gas-phase reaction Hf(SiCl3)Cl3⁻ → Hf(SiCl3)Cl2⁻ + Cl by ωB97M-V//ωB97X-D3(BJ) (remark: not checked against measurements) => dissociation energy (T = 0 K) 5.37 eV
CH3N(C)CH(a) → CH3NC(a) + CH(a) on the tungsten (110) surface by optB88-vdW//rev-vdW-DF2 (remark: the same calculation in rev-vdW-DF2 missed its lab check) => Ea from the adsorbed reactant 0.53 eV
diamond cubic Si (space group Fd-3m), B on Si's site next to interstitial Mn, charge +1, spin 5/2, about C3v symmetry, nucleus: B with 4 Si at 2.09 to 2.18 Å and 1 Mn at 2.21 Å, part of the defect, 2.21 Å from the atom with the most spin by DD-PBE0 on HSE06 geometries => isotropic ¹¹B hyperfine coupling constant -5.09 MHz, A_dip(¹¹B) (A∥ = A_iso + 2A_dip) 0.70 MHz, ¹¹B nuclear quadrupole coupling eQV_zz/h -0.70 MHz, site spin magnetisation (Voronoi-cell integration) 0.079 electrons
gas-phase reaction Ru(acac)3 → Ru(CH3C(O)CHCO)(acac)2 + CH3, acac: acetylacetonate by r²SCAN+rVV10//PBE0-D3(BJ) (remark: not checked against measurements) => molar enthalpy of reaction at 298 K 233.5 kJ/mol